Simulation summary

compound & system & theory & remark & result \\
\hline
amorphous In-Zn-O with In:Zn = 1:5 & O atom (bonded to 1 In and 3 Zn; 3.42 Å from the defect) at interstitial H (charge +1; as a hydroxyl; nearest metals Zn at 2.3 Å, Zn at 2.4 Å, Zn at 2.5 Å, Zn at 2.5 Å and Zn at 2.8 Å) & HSE06 on r²SCAN geometries & such values missed their lab check; a learned potential made the glass & ¹⁷O quadrupolar coupling constant C_Q 2.47 MHz \\
amorphous Ga-Zn-O with Ga:Zn = 2:1 & O atom (bonded to 2 Ga and 1 Zn; 2.65 Å from the defect) at an O vacancy with one H 2.0 Å away (charge -1; as H on metal; the missing O was bonded to 2 Ga and 2 Zn; the metals nearest to the vacant site are Ga at 1.5 Å, Zn at 1.6 Å, Ga at 2.0 Å, Zn at 2.7 Å and Zn at 2.8 Å) & LAK on r²SCAN geometries & such values missed their lab check; a learned potential made the glass; metals trap two of the electrons & ¹⁷O quadrupolar coupling constant C_Q 4.80 MHz \\
a-InGaZnO (In:Ga:Zn = 2:1:3) & O atom (bonded to 2 In and 2 Zn at 1.92 to 2.28 Å), defect-free, quenched sample 3 & r²SCAN with semicore states & such values missed their lab check; a learned potential made the glass & ¹⁷O quadrupolar coupling constant C_Q 1.67 MHz \\
amorphous In-Ga-Zn oxide (In:Ga:Zn = 1:3:6) & O atom (neighbours Zn at 1.93 Å (which has 4 O), Zn at 1.95 Å (4 O), Zn at 1.98 Å (3 O), Zn at 2.17 Å (5 O); 3.12 Å from the defect) at interstitial H (charge -1; as H on metal; nearest metals Zn at 1.6 Å, In at 2.2 Å, Zn at 2.6 Å, Ga at 2.7 Å and Ga at 3.1 Å) & r²SCAN & such values missed their lab check; a learned potential made the glass; usually not the lowest form at this charge; includes a lasting rearrangement of the glass & ¹⁷O quadrupolar coupling constant C_Q 2.13 MHz; EFG asymmetry parameter η 0.64 \\
amorphous In-Ga-O with In:Ga = 1:5 & O atom (bonded to 3 Ga; 3.58 Å from the defect) at interstitial H (charge +1; as a hydroxyl; nearest metals Ga at 2.4 Å, Ga at 2.6 Å, Ga at 2.7 Å, In at 2.8 Å and In at 2.9 Å) & r²SCAN & such values missed their lab check; a learned potential made the glass & ¹⁷O quadrupolar coupling constant C_Q 5.41 MHz; EFG asymmetry parameter η 0.06 \\
amorphous In-Ga-O with In:Ga = 1:2 & O atom (bonded to 1 In and 2 Ga; 3.30 Å from the defect) at an O vacancy holding one H (charge +1; as H on metal; the missing O was bonded to 3 Ga; nearest metals Ga at 1.9 Å, Ga at 1.9 Å, Ga at 2.6 Å, In at 3.2 Å and Ga at 3.3 Å) & HSE06 on r²SCAN geometries & such values missed their lab check; a learned potential made the glass & ¹⁷O quadrupolar coupling constant C_Q 5.49 MHz \\
a-InGaZnO (In:Ga:Zn = 1:4:1) & O atom (bonded to 1 In, 1 Ga and 1 Zn; 2.55 Å from the defect) at an O vacancy (charge 0; the missing O was bonded to 1 In, 1 Ga and 1 Zn; nearest metals Ga at 1.5 Å, In at 1.8 Å, Zn at 2.5 Å, Ga at 3.3 Å and Ga at 3.5 Å) & r²SCAN & such values missed their lab check; a learned potential made the glass & ¹⁷O quadrupolar coupling constant C_Q 4.81 MHz; EFG asymmetry parameter η 0.57 \\
amorphous In-Zn-O with In:Zn = 5:1 & O atom (bonded to 3 In; 3.91 Å from the defect) (the higher in coupling of 2 such) at interstitial H (charge -1; as a hydroxyl; nearest metals In at 2.5 Å, In at 2.6 Å, In at 2.6 Å, In at 2.8 Å and In at 2.9 Å) & r²SCAN & such values missed their lab check; a learned potential made the glass; it may ionize in a larger cell; metals trap two of the electrons, and in HSE06 such forms are almost never as stable as charge +1 & ¹⁷O quadrupolar coupling constant C_Q 5.47 MHz; EFG asymmetry parameter η 0.35 \\
a-InGaZnO (In:Ga:Zn = 3:2:1) & O atom (bonded to 1 In and 2 Ga; 3.82 Å from the defect) at interstitial H (charge -1; as a hydroxyl; nearest metals Zn at 2.4 Å, Ga at 2.4 Å, Ga at 2.5 Å, Ga at 2.7 Å and In at 2.9 Å) & LAK on r²SCAN geometries & such values missed their lab check; a learned potential made the glass; metals trap two of the electrons, and in HSE06 such forms are almost never as stable as charge +1; includes a lasting rearrangement of the glass & ¹⁷O quadrupolar coupling constant C_Q 5.03 MHz \\
amorphous In-Zn oxide (In:Zn = 1:1) & O atom (bonded to 2 In and 2 Zn; 1.60 Å from the defect) at an O vacancy holding two H (charge +2; as one H on metal and a hydroxyl; the missing O was bonded to 3 In and 1 Zn; nearest metals Zn at 1.8 Å, In at 2.2 Å, In at 2.3 Å, In at 2.8 Å and In at 3.0 Å) & HSE06 on r²SCAN geometries & such values missed their lab check; a learned potential made the glass & ¹⁷O quadrupolar coupling constant C_Q 2.00 MHz \\
a-InGaZnO (In:Ga:Zn = 1:1:2) & O atom (bonded to 1 Ga and 2 Zn; 2.90 Å from the defect) at an O vacancy holding two H (charge +2; as one H on metal and a hydroxyl; the missing O was bonded to 1 Ga and 2 Zn; nearest metals Ga at 1.9 Å, Zn at 2.0 Å, Zn at 2.5 Å, Ga at 3.3 Å and Zn at 3.4 Å) & HSE06 on r²SCAN geometries & such values missed their lab check; a learned potential made the glass & ¹⁷O quadrupolar coupling constant C_Q 4.33 MHz \\
amorphous In-Ga-O with In:Ga = 2:1 & O atom (bonded to 3 In; 3.88 Å from the defect) at interstitial H (charge +1; as a hydroxyl; nearest metals In at 2.5 Å, In at 2.5 Å, In at 2.6 Å, In at 2.9 Å and Ga at 3.0 Å) & LAK on r²SCAN geometries & such values missed their lab check; a learned potential made the glass & ¹⁷O quadrupolar coupling constant C_Q 4.13 MHz \\
amorphous In-Zn-O with In:Zn = 2:1 & O atom (bonded to 2 In and 2 Zn; 2.79 Å from the defect) at an O vacancy (charge 0; the missing O was bonded to 3 In; nearest metals In at 1.6 Å, In at 2.0 Å, In at 2.1 Å, Zn at 3.6 Å and Zn at 3.6 Å) & LAK on r²SCAN geometries & such values missed their lab check; a learned potential made the glass; the sign means little, as η is near 1 & ¹⁷O quadrupolar coupling constant C_Q -1.71 MHz \\
amorphous In-Ga-O with In:Ga = 1:1 & O atom (bonded to 3 In; to 2 In and 1 Ga without the defect; 3.07 Å from the defect) at interstitial H (charge -1; as a hydroxyl; nearest metals Ga at 2.3 Å, Ga at 2.5 Å, In at 2.5 Å, In at 3.2 Å and In at 3.2 Å) & HSE06 on r²SCAN geometries & such values missed their lab check; a learned potential made the glass; metals trap two of the electrons, and in HSE06 such forms are almost never as stable as charge +1; includes a lasting rearrangement of the glass & ¹⁷O quadrupolar coupling constant C_Q 2.57 MHz \\
amorphous Ga-Zn oxide (Ga:Zn = 5:1) & O atom (bonded to 4 Ga at 1.85 to 2.13 Å) (the lower in coupling of 2 such), defect-free, quenched sample 8 & LAK on r²SCAN geometries & such values missed their lab check; a learned potential made the glass & ¹⁷O quadrupolar coupling constant C_Q -2.84 MHz \\
amorphous Ga-Zn-O with Ga:Zn = 1:1 & O atom (bonded to 2 Ga and 1 Zn; 2.71 Å from the defect) at interstitial H (charge +1; as a hydroxyl; nearest metals Ga at 2.3 Å, Zn at 2.4 Å, Zn at 2.5 Å, Ga at 2.7 Å and Ga at 2.8 Å) & LAK on r²SCAN geometries & such values missed their lab check; a learned potential made the glass & ¹⁷O quadrupolar coupling constant C_Q 4.86 MHz \\
amorphous Ga2O3 & O atom (bonded to 3 Ga; 3.76 Å from the defect) at an O vacancy (charge 0; the missing O was bonded to 2 Ga; nearest metals Ga at 1.4 Å, Ga at 1.6 Å, Ga at 2.7 Å, Ga at 3.6 Å and Ga at 3.6 Å) & r²SCAN & such values missed their lab check; a learned potential made the glass; the sign means little, as η is near 1 & ¹⁷O quadrupolar coupling constant C_Q -5.04 MHz; EFG asymmetry parameter η 1 \\
a-InGaZnO (In:Ga:Zn = 2:3:1) & O atom (bonded to 1 In and 2 Ga; to 1 In, 2 Ga and 1 Zn without the defect; 3.19 Å from the defect) at interstitial H (charge +1; as a hydroxyl; nearest metals Ga at 2.3 Å, In at 2.6 Å, In at 2.7 Å, In at 2.9 Å and In at 2.9 Å) & LAK on r²SCAN geometries & such values missed their lab check; a learned potential made the glass & ¹⁷O quadrupolar coupling constant C_Q 4.71 MHz \\
amorphous Ga-Zn-O with Ga:Zn = 1:2 & O atom (neighbours Ga at 1.86 Å (which has 4 O), Ga at 1.89 Å (3 O), Zn at 1.91 Å (3 O); 2.85 Å from the defect) at an O vacancy with one H 3.8 Å away (charge -1; as H on metal; the missing O was bonded to 2 Ga and 1 Zn; the metals nearest to the vacant site are Zn at 1.7 Å, Ga at 1.8 Å, Zn at 2.1 Å, Zn at 2.4 Å and Zn at 2.8 Å) & r²SCAN & such values missed their lab check; a learned potential made the glass; metals trap two of the electrons, and in HSE06 such forms are almost never as stable as charge +1 & ¹⁷O quadrupolar coupling constant C_Q 4.05 MHz; EFG asymmetry parameter η 0.72 \\
amorphous Ga-Zn-O with Ga:Zn = 1:5 & O atom (bonded to 1 Ga and 3 Zn at 1.87 to 2.15 Å), defect-free, quenched sample 6 & LAK on r²SCAN geometries & such values missed their lab check; a learned potential made the glass & ¹⁷O quadrupolar coupling constant C_Q 1.74 MHz \\
amorphous In-Zn oxide (In:Zn = 1:2) & O atom (bonded to 2 In and 1 Zn; to 2 In and 2 Zn without the defect; 2.74 Å from the defect) at an O vacancy with one H 2.6 Å away (charge -1; as H on metal; the missing O was bonded to 2 In and 1 Zn; the metals nearest to the vacant site are Zn at 1.7 Å, In at 1.7 Å, In at 1.9 Å, In at 3.2 Å and Zn at 3.7 Å) & r²SCAN & such values missed their lab check; a learned potential made the glass; metals trap two of the electrons, and in HSE06 such forms are almost never as stable as charge +1 & ¹⁷O quadrupolar coupling constant C_Q 4.73 MHz; EFG asymmetry parameter η 0.87 \\
a-InGaZnO (In:Ga:Zn = 3:1:1) & O atom (bonded to 3 In; 2.94 Å from the defect) at an O vacancy with one H 3.9 Å away (charge +1; as H on metal; the missing O was bonded to 1 In and 3 Zn; the metals nearest to the vacant site are Zn at 2.0 Å, Zn at 2.1 Å, Zn at 2.4 Å, In at 2.5 Å and In at 3.0 Å) & HSE06 on r²SCAN geometries & such values missed their lab check; a learned potential made the glass & ¹⁷O quadrupolar coupling constant C_Q 5.30 MHz \\
amorphous In-Ga-O with In:Ga = 3:1 & O atom (bonded to 2 In and 2 Ga at 1.88 to 2.38 Å), defect-free, quenched sample 7 & LAK on r²SCAN geometries & such values missed their lab check; a learned potential made the glass & ¹⁷O quadrupolar coupling constant C_Q 1.64 MHz \\
a-InGaZnO (In:Ga:Zn = 1:3:2) & O atom (bonded to 1 In, 1 Ga and 1 Zn; 2.94 Å from the defect) at an O vacancy (charge 0; the missing O was bonded to 2 In and 1 Ga; nearest metals In at 1.3 Å, In at 1.8 Å, Ga at 2.9 Å, Zn at 3.3 Å and Zn at 3.5 Å) & HSE06 on r²SCAN geometries & such values missed their lab check; a learned potential made the glass & ¹⁷O quadrupolar coupling constant C_Q 4.85 MHz \\
amorphous In-Ga-Zn oxide (In:Ga:Zn = 10:1:1) & O atom (bonded to 1 In and 3 Zn; 3.45 Å from the defect) at an O vacancy holding one H (charge +1; as H on metal; the missing O was bonded to 3 In and 1 Zn; nearest metals In at 2.2 Å, In at 2.3 Å, Zn at 2.7 Å, In at 2.7 Å and Zn at 3.6 Å) & r²SCAN & such values missed their lab check; a learned potential made the glass & ¹⁷O quadrupolar coupling constant C_Q -2.52 MHz; EFG asymmetry parameter η 0.48 \\